Computed values

We ran PBEsol on MoFeY2CSi2 [No. 8] and found that its DOS within ~0.2 eV of EF is 0.653 states/eV per atom.